Computed values

interstitial Ni in PSG, P/Si = 0.125, averaged over the lowest-energy site in each cell by r²SCAN+rVV10 on r²SCAN geometries (remark: not checked against measurements; the glass is a bond-switching model) => transition level above valence band (+2/+1) 1.58 eV, transition level above valence band (+1/0) 3.34 eV, transition level above valence band (0/-1) 3.97 eV
diamond-cubic Ge, indium on a lattice site adjacent to aluminum on a lattice site (In_Ge–Al_Ge), net magnetization 0 μB (q = 0), 1 μB (q = -1) by DD-r²SCAN (remark: the pair isn't bound at some charges) => transition level above valence band (0/-1) 0.07 eV, transition level below conduction band (0/-1) 0.63 eV
rhombohedral YOF (R-3m), Sc on Y's site by r²SCAN with HSE06 band edges (remark: less sure for a partly filled d or f shell; the carriers may be the host's own; a charge may not be stable; the host's gap may be too narrow) => transition level above valence band (0/-1) 6.10 eV, transition level below conduction band (0/-1) 0.54 eV, transition level above valence band (-1/-2) 6.20 eV, transition level below conduction band (-1/-2) 0.44 eV
ordered Hf0.5Zr0.5O2 (#65), tungsten substitutional on hafnium (W_Hf) by r²SCAN with HSE06 band edges (remark: spin-orbit coupling matters here, and is left out; less sure for a partly filled d or f shell; a charge may not be stable; the carriers may be the host's own; the host's gap may be too narrow) => transition level above valence band (-1/-3) 5.13 eV, transition level below conduction band (-1/-3) 0.17 eV
GaAlSb2 (P-4m2), F on Sb's site, an ordered alloy by DFT-HSE06 (remark: spin-orbit coupling matters here, and is left out) => transition level above valence band (+2/0) 0.33 eV, transition level below conduction band (+2/0) 0.76 eV
ordered Mg0.25Zn0.75Se (#215), yttrium substitutional on zinc (Y_Zn), alloy with ordered site occupancies by r²SCAN with HSE06 band edges + a hydrogenic model with r²SCAN's band mass (remark: the host's gap may be too narrow; this method missed its lab check) => transition level above valence band (+1/0) 2.61 eV, transition level below conduction band (+1/0) 0.03 eV
wurtzite GaN (P63mc), Fe on Ga's site next to Zn on Ga's site, in its lowest form at each charge by DD-r²SCAN (remark: its two charges lie on unlike sites or axes; not checked against measurements) => transition level above valence band (0/-1) 0.90 eV, pressure coefficient of the transition level's height above the valence band (0/-1) 6 meV/GPa, pressure coefficient of the transition level's depth below the conduction band (0/-1) 31 meV/GPa
β-Si3N4, yttrium substitutional on silicon (Y_Si) by r²SCAN with HSE06 band edges (remark: the carriers may be the host's own; a charge may not be stable; an unsure finite-size correction; less sure for a partly filled d or f shell; the host's gap may be too narrow; this method missed its lab check) => transition level above valence band (-1/-3) 5.70 eV, transition level below conduction band (-1/-3) 0.06 eV
cubic Sc2O3 (Ia-3), N on O's site, net spin 0 μB at charge +1 and 1 μB at charge 0 by HISS (remark: this method missed its lab check) => transition level above valence band (+1/0) 2.29 eV, transition level below conduction band (+1/0) 4.37 eV
MgZn7Se8 (F-43m), interstitial Si, an ordered alloy by r²SCAN with HSE06 band edges (remark: a lower state may be missing; the guest may have taken a host atom's site; an unsure finite-size correction; the host's gap may be too narrow) => transition level above valence band (+4/+2) 0.76 eV, transition level below conduction band (+4/+2) 1.74 eV
HfSiO4 (#141), germanium substitutional on hafnium (Ge_Hf), net magnetization 1 μB (q = -1), 0 μB (q = -2) by DD-r²SCAN (remark: one charge is never the lowest (negative U)) => transition level above valence band (-1/-2) 4.72 eV, transition level below conduction band (-1/-2) 3.87 eV
zinc-blende Si0.5Ge0.5 (#216), vacant silicon site adjacent to a phosphorus substitutional on germanium (Va_Si–P_Ge), chemically ordered alloy, total spin moment of 1 μ_B in the 0 charge state and 2 μ_B in the -1 charge state by DFT-r2SCAN (remark: the spin is unsure; this method missed its lab check) => transition level above valence band (0/-1) 0.28 eV, transition level below conduction band (0/-1) 0.49 eV
an extra Sb atom in amorphous SiBCN with 8% H, mean over cells' lowest sites by PBEsol on r²SCAN geometries (remark: not checked against measurements; the glass is a bond-switching model; the guest binds to a flaw of the glass in some cells; an electronic state is unsure; charge or spin leaves the guest in some cells; this method may prefer other sites) => transition level above valence band (+1/0) 0.68 eV
sphalerite (ZnS), interstitial arsenic atom (As_i) by DD-RSH-CAM (remark: a lower state may be missing; a charge may not be stable; the guest may have taken a host atom's site; this method missed its lab check) => transition level above valence band (+3/+2) 1.04 eV, transition level below conduction band (+3/+2) 3.05 eV, transition level above valence band (+2/+1) 1.20 eV, transition level below conduction band (+2/+1) 2.89 eV
ζ-Nb2O5, yttrium substitutional on niobium (Y_Nb) by r²SCAN with HSE06 band edges (remark: less sure for a partly filled d or f shell; the host's gap is unsure; the carriers probably lie mostly on the host's atoms) => transition level above valence band (0/-2) 1.47 eV, transition level below conduction band (0/-2) 2.59 eV
rutile TiO2 (P42/mnm), Tc on Ti's site, net spin 1 μB at charge +2 and 2 μB at charge +1 by DFT-HSE06 (remark: depends on the cell's size) => transition level above valence band (+2/+1) 1.41 eV, transition level below conduction band (+2/+1) 2.01 eV